DFT-r2SCAN gives GB diffusion of Ca in the Σ5 (310)[001] symmetric tilt GB of fcc Rh (remark: this method missed its lab check) an energy of substitutional Ca relative to the lowest-energy Ca configuration there of 0.00 eV, an E(Ca_Rh + V_Rh pair) − E(most stable Ca state there) of 0.64 eV and an energy difference between the Ca interstitial or interstitialcy and the most stable state of Ca there of 0.88 eV.